Q: What does PBEsol on r2SCAN+rVV10 geometries give for a (110) superlattice composed of the perovskites BaTiO3 and BaZrO3 (3 and 1 cation planes in turn, stress-free, space group Pmm2, pseudocubic axes a ≤ b) (remark: not checked against measurements)?
A: The mean Born effective charge of Zr along a is 6.82 e, the mean Born effective charge of Zr along b is 6.82 e, the mean Born effective charge of Zr along c is 6.13 e, the mean Born effective charge of O along a is -3.13 e, the mean Born effective charge of O along b is -3.13 e and the mean Born effective charge of O along c is -2.74 e.